Computed values

a stack of MoS2, MoS2 and WS2 (bottom to top) in AbA BcB AbA stacking, sites lettered from the bottom, anions in capitals, strained to a common lattice by r²SCAN+rVV10 (remark: not checked against measurements) → transferred electron density Δn from layer 1 (lower) to layer 2 (upper) 1.70 ×10¹² cm⁻², transferred electron density Δn from layer 2 (lower) to layer 3 (upper) -2.59 ×10¹² cm⁻²
stack of MoSe2, WSe2 and WSe2 (bottom to top) in AbA BaB CbC stacking, site letters run upward, cations lowercase and anions uppercase, layers constrained to equal in-plane lattice constants by r²SCAN+rVV10 (remark: not checked against measurements) → transferred electron density Δn from layer 1 (lower) to layer 2 (upper) -1.11 ×10¹² cm⁻², transferred electron density Δn from layer 2 (lower) to layer 3 (upper) -1.33 ×10¹² cm⁻²